Computed values

LiPt2H6 [Fm-3m] / r²SCAN / QTAIM atomic charge q(H): -0.15 e